First-principles data

| formula | space group | functional | lowest optical phonon at the zone centre (negative if imaginary) [cm⁻¹] |
|---|---|---|---|
| Ca2WSe5 | C2 | DFT (PBEsol) | 34.84 |